Task: estimate the GGA-PBEsol result for bromine incorporated on the selenium sublattice (Br_Se) (site 4 of 6) in Bi1 Sb3 Se6 (P21/m, No. 11) (1 in every 24 substituted) (remark: doubtful).
Answer: substitution energy -0.14 eV

Task: estimate the r2SCAN+SOC result for a (10-10)-oriented Al1 Ga2 Zr6 surface (P-62m, No. 189) (film 6.5 angstroms in thickness).
Answer: near-Fermi-level density of states (DOS, window half-width ≈ 0.2 eV) 1.750 states/eV per atom

Q: What does HSEsol give for a (11-20)-oriented Ag4 Au1 In1 surface (P3m1, No. 156) (film 4.4 angstroms in thickness)?
A: The computed bandgap is 0.00 eV.

Task: estimate the r²SCAN result for a (11-20)-oriented Co3 Fe1 Ni4 surface (R3m, No. 160) (film 4.9 angstroms in thickness).
Answer: surface energy per unit area 2.45 J/m²